First-principles data

Compound & System & Functional & Remark & Bond length F-Xe [Å] & Bond length F-Al (to the surface) [Å] & Height above the adsorbate-free surface's top heavy atom [Å] \\
\hline
F/a-Al$_{2}$O$_{3}$ at 7.2 F atoms nm⁻² & F atom (bonded to Xe, and to Al of the surface) of intact adsorbed XeF2, at a coverage of 0.90/nm² & r2SCAN+rVV10 & one small patch, and a learned potential made the glass; the surface is metastable, as it has a lower form; at best metastable, as a reacted form is lower & 2.17 & 1.85 & 0.0 \\